DFT results

1. Hf4AlN3 in P63/mmc, #194: DFT-PBE density of states within about 0.4 eV of the Fermi level 0.243 states/eV per atom
2. Co3NiSi8 in Cmmm, #65, neutral Si antisite on the Co site (site 2 of 2), cell size N_atoms = 24: DFT-PBE mean outward shift of the defect site's first shell of neighbours 0.126 Å, largest shift of a host atom 0.128 Å
3. Hf3TaTi4Si8 in Pm, neutral Ta interstitial, 32-atom cell, from the pure elements: LAK (remark: doubtful: it includes the strain energy of another functional's geometry) formation energy 6.59 eV
4. CaCdPb in P-62m, #189, Sc-on-Ca substitution, 11.1% Sc doping: DFT-PBEsol lattice constant a 7.701 Å, lattice constant c 4.678 Å, mean distance from the doped site to its 15 nearest neighbours 3.564 Å, change in volume per atom -1.115 %